First-principles data

Within r2SCAN, tetragonal Ba3Lu2O5Te [P4/mmm] is found to have an electronic permittivity of 4.68, a lowest optical vibration at Γ of 31 cm⁻¹ and a highest vibration at Γ, with the longitudinal shift of 746 cm⁻¹.